First-principles data

GGA-PBEsol predicts that MgHgS2 in P3m1 has a mean electron mass of 0.11 electron masses.
HISS gives Mn3Ge in P63/mmc a computed band gap of 0.00 eV. Experiment gives Mn3Ge (phase not stated) a band gap of 0 eV (a metal, no gap).
HSE06+D3(BJ) predicts that monoclinic C34H28N4 in C2/m, no. 12 (at 1.5 GPa) has a lowest optical phonon at the zone centre (negative if imaginary) of 34.01 cm⁻¹.
HSE predicts that ilmenite nickel(II) titanate in R-3, no. 148 has an energy of formation of -2.58 eV per atom. Measurements on it find a formation enthalpy of -1202.4 kJ/mol (298 K).
GGA-PBEsol predicts that RhCo3Ag3Cu in P-4m2 (-1.5% biaxial strain in the (110) plane) has a computed band gap of 0.00 eV.
vdW-DF-cx+U predicts that tetragonal LaCu2O4 in I41/a, no. 88 has a density of states within about 0.4 eV of the Fermi level of 0.407 states/eV per atom, a spin polarisation near the Fermi level of 9.22 % and a largest spin moment on one atom of 0.191 μB.
r2SCAN+rVV10 gives Ti3VSe8 in P-3m1 a volume of 21.7 Å³ per atom.
HSEsol+SOC predicts that rock-salt GaAs in Fm-3m has a bulk modulus of 91 GPa. Experimentally, GaAs (F-43m) has a bulk modulus of 75.2 GPa (300 K).
r2SCAN+D3(BJ) gives hexagonal silicon disulfide (SiS2) in P6322, no. 182 an energy of formation of -0.51 eV per atom. In the lab, SiS2 (Ibam) shows a formation enthalpy of -250.6 kJ/mol (298 K).
r²SCAN gives tetragonal LiScPdGe in P4222, no. 93 a computed band gap of 0.00 eV.
GGA-PBEsol predicts that monoclinic ordered In0.5Al0.5S in C2/c, no. 15 (on the lattice of InAlSe2) has a computed band gap of 0.70 eV.
EAM (force field) gives W4Ta3Mo9 in Pm-3m (+2.4% biaxial strain in the (110) plane) a volume of 16.6 Å³ per atom.
PET-MAD-S 1.6 (machine-learned potential) gives AgCdAlTe3 in Cm a shear modulus (Hill average) of 15.32 GPa, a Young's modulus (Hill average) of 41.10 GPa, a Poisson's ratio (Hill average) of 0.341, a longitudinal speed of sound in a polycrystal of 3.426 km/s, a transverse speed of sound in a polycrystal of 1.681 km/s and an elastic Debye temperature of 176.8 K.
rev-vdW-DF2 predicts that trigonal MoCl6 in P-31m, no. 162 (at 0.5 GPa) has a volume of 23.6 Å³ per atom.
HSE12s gives Cu2ZnGeTe4 in Aem2 (remark: doubtful: it includes the strain energy of another functional's geometry) an energy relative to the I-4 order of 68.44 meV/atom.
WC gives Ti2Sn in P63/mmc a bulk modulus of 126 GPa.
GGA-PBEsol predicts that monoclinic LaV2O6 in C2/m, no. 12 (+3% biaxial strain in the (010) plane) has a net moment of 0.11 μB per atom.
PET-MAD-S 1.6+D3(BJ) (machine-learned potential) gives orthorhombic Cl3F in Cmc21, no. 36 an energy of formation of -0.33 eV per atom.
PET-OMAD-S+D3(BJ) (machine-learned potential) gives monoclinic C4H4N8O2 in P21/c, no. 14 (at 6 GPa) (remark: without LO-TO splitting) a top optical phonon of 3223 cm⁻¹.
HSE predicts that monoclinic UCu2P2O10 in C2/m, no. 12 (+3% biaxial strain in the (010) plane) has a computed smallest direct gap of 3.793 eV and a largest spin moment on one atom of 0.788 μB.
r²SCAN gives rhombohedral Ti3NiS6 in R-3, no. 148 (+1.6% biaxial strain in the (0001) plane) a strain normal to the (0001) plane of -0.883 %.
DD-r2SCANH gives monoclinic C6F4Br2 in P21/c, no. 14 (on the lattice of C6F4I2) a computed band gap of 6.51 eV.
PET-MAD-S 1.6+D3(BJ) (machine-learned potential) predicts that monoclinic NaTaI6 in C2/m, no. 12 (-1% biaxial strain in the (010) plane) has an energy relative to the unstrained cell of 0.884 meV/atom and a mean in-plane stress, positive in tension of -0.378 GPa.
EAM (force field) predicts that CoPtPdNi5 in P4/mmm (-1% uniaxial strain along [110]) has an energy relative to the unstrained cell of 0.582 meV/atom and a uniaxial stress, positive in tension of -1.607 GPa.